tetragonal Ti₂PtIrCu₂Al₂ [P4̄m2]; DFT-PBEsol; bulk modulus: 187 GPa
orthorhombic SrCaHgF₆ [Imm2]; DFT (r2SCAN) (remark: without LO-TO splitting); highest zone-center phonon: 363 cm-1